Calculated properties

beryllium [P6$_3$/mmc], in shear on (0001) along [1-100], other stresses relaxed by DFT (r2SCAN) → Be–Be distance for the most elongated Be–Be neighbor pair under 0% shear strain 2.212 angstrom, Be–Be distance for the most elongated Be–Be neighbor pair under 1.4% shear strain 2.228 angstrom, Be–Be distance for the most elongated Be–Be neighbor pair under 3.5% shear strain 2.254 angstrom, Be–Be distance for the most elongated Be–Be neighbor pair under 7% shear strain 2.304 angstrom, Be–Be distance for the most elongated Be–Be neighbor pair under 10.5% shear strain 2.367 angstrom, Be–Be distance for the most elongated Be–Be neighbor pair under 12.2% shear strain 2.412 angstrom
polar orthorhombic (Pca21) HfO2 with Sc on 12.5% of the cation sites and compensating vacancies on 3.12% of the O sites, (111) film at -2% biaxial strain, one quasi-random Hf28Sc4O62 cell, uniform polarization reversal with oxygen crossing the cation planes, through Pbcm by DFT (r2SCAN) (remark: the same calculation in r2SCAN+rVV10 missed its lab check; includes an atom's hop to another site; real films switch at far lower fields) → E$_c$ (intrinsic, max. path slope, forward) 21.6 MV/cm, intrinsic coercive field from max. dE/dP along the path, backward switching 22.4 MV/cm
amorphous In-Ga-Zn oxide (In:Ga:Zn = 1:3:6), O atom (bonded to 1 In and 2 Ga at 1.83 to 2.31 Å), defect-free, quenched sample 8 by HSE06 on r2SCAN geometries (remark: such values missed their lab check; a learned potential made the glass) → ¹⁷O quadrupole coupling constant (C_Q) 5.58 MHz
ZnSe (F-43m) with As replacing 1.56% of the Se atoms (3.4×10²⁰ cm⁻³), periodic array of neutral dopants, at the undoped r2SCAN lattice by DFT (r2SCAN) (remark: not checked against measurements) → average relative change in lattice parameter for an unconstrained cell -0.007 %, linear lattice strain per unit dopant concentration -0.21 Å^3, calculated bandgap shift caused solely by the dopants' lattice strain 0.001 eV
pentatitanium trisilicide [P6$_3$/mcm], one C atom captured by the Si monovacancy, C next to 6 Ti, including the vacancy's formation, C taken from CH4 with release of H2, removed Si referred to the pure element by PBEsol on rescaled r2SCAN geometries (remark: not checked against measurements) → solution energy without ZPE correction 3.23 eV, ΔE$_{sol}$ (with r2SCAN ZPE correction) 2.68 eV
V_In near the In$_{0.5}$Ga$_{0.5}$As/InP(001) interface, with the In$_{0.5}$Ga$_{0.5}$As pseudomorphic, 8.1 Å into the In0.5Ga0.5As from interface 1, at a site bonded to 4 As by TASK (remark: one site in one model; one charge is only metastable; the defect moves or rebonds away from this site; the same calculation in HSE06 missed its lab check) → (0/-1) charge transition level above the VBM of In$_{0.5}$Ga$_{0.5}$As -0.16 eV
interstitial F near the interface of amorphous HfO2 on amorphous InGaZn4O7, 3.3 Å into the amorphous InGaZn4O7 from interface 1, bonded to 1 In + 1 Zn at charge -1 by hybrid DFT (HSE06) (remark: one site in one model; shallow levels aren't counted; includes a wider rearrangement of the stack) → stable charge state q for any E$_F$ in the a-InGaZn$_4$O$_7$ gap -1 e
gaseous Zr(GeH3)(NMe2)3, name: tris(dimethylamido)(germyl)zirconium by B2GP-PLYP-D3(BJ)//ωB97X-D3(BJ) (remark: not checked against measurements) → vertical ionization potential 7.87 eV, IE_ad 7.20 eV, AEA -0.01 eV, vertical photodetachment energy of the anion 0.49 eV